First-principles data

According to DFT (PBEsol), ZrIr (Cmcm) (remark: not checked against measurements) has a Fermi surface area (both spin channels included) of 18.4 Å⁻², a ⟨v$_{F}$⟩ of 6.07 ×10⁵ m/s and a N(E$_{F}$) of 0.359 states/(eV atom).
According to B2GP-PLYP-D3(BJ)//ωB97X-D3(BJ), the gas-phase dissociative electron attachment e⁻ + GeF4(NMe3) → GeF3(NMe3) + F⁻ (remark: not checked against measurements) has a 0 K thermochemical limit for the reaction of 1.94 eV.
At the r2SCAN meta-GGA level, an In atom (with a share of the trapped electrons; neighbours O at 2.12, 2.14 and 2.18 Å; nearest metal In at 2.90 Å; 3.11 Å from the defect) at interstitial H (charge -1; as a hydroxyl; nearest metals Ga at 2.5 Å, Ga at 2.6 Å, Zn at 2.6 Å, In at 2.7 Å and Ga at 2.8 Å) in non-crystalline InGaZnO$_{4}$ formed by cooling at 270 kelvin per picosecond (remark: not checked against measurements; a learned potential made the glass; it may ionize in a larger cell; metals trap two of the electrons, and in HSE06 such forms are almost never as stable as charge +1; includes a lasting rearrangement of the glass; without the cell's charged background, about 0.2 eV higher per unit of positive charge; with the core hole its sign may differ) shows an initial-state ΔBE(In 1s) vs. the In mean in the defect-free film of 0.13 eV and a change in the atom's initial-state In 1s binding energy on introducing the defect of 0.04 eV.
According to RPBE on rescaled PBEsol geometries, CoAl (Pm-3m) (remark: not checked against measurements) has an area-normalised bulk conductance in the ballistic limit ([001] direction, 300 K) of 0.467 ×10¹⁵ S/m².
At the r2SCAN+rVV10 + transition-state theory with a kT/h prefactor level, a Si dangling bond (backed by two Si and one O) near the interface of HfO2 on Si(001) (0.6 Å into the Si from interface 2, the lower (001) face of Si against HfO2, total charge 0, reaction: Si• + H2 → Si-H + H) (remark: one path at one site in one model; the released atom ends up bonded, not free; the same calculation in HSE06 missed its lab check) shows a lg(k$_{f}$/s⁻¹), ZPE-corrected, at 125 °C of 6.5, a lg(k$_{f}$/s⁻¹), ZPE-corrected, at 400 °C of 9.4, a decadic logarithm of the ZPVE-corrected rate constant of the reverse reaction in s⁻¹ at 125 °C of 6.0 and a decadic logarithm of the ZPVE-corrected rate constant of the reverse reaction in s⁻¹ at 400 °C of 9.0.
According to r2SCAN meta-GGA, TiN (Fm-3m) (in tension along [100], other stresses relaxed) has a length of the most stretched Ti–N bond at 0% tensile strain of 2.116 Å, a length of the most stretched Ti–N bond at 1% tensile strain of 2.137 Å, a length of the most stretched Ti–N bond at 2.5% tensile strain of 2.169 Å, a length of the most stretched Ti–N bond at 5% tensile strain of 2.222 Å and a length of the most stretched Ti–N bond at 7.5% tensile strain of 2.274 Å.
According to r2SCAN+rVV10, a Te substitutional on Sb (Te$_{\mathrm{Sb}}$) in zinc blende indium(III) antimonide has a QTAIM charge of the Te atom with the defect in the +1 charge state of -0.65 e.
At the PBEsol ΔSCF on r2SCAN+rVV10 geometries level, a surface C atom (bonded to 3 H, and to C of the adsorbate; 1.1 Å above the adsorbate-free surface's top heavy atom) beside reacted HCOOH (turned into C2H5O2 (with CH3 from the slab, on Si)) on amorphous SiO$_{2}$ with 4.1 Si-CH$_{3}$ groups/nm² (adsorption density 0.69 nm⁻²) (remark: its lab check passed, but had no case like this; one small patch, and a learned potential made the glass; other products may be lower) shows an E$_{B}$(C 1s) (adsorbate-free surface E$_{vac}$ = 0, calibrated to one experimental line) of 290.30 eV.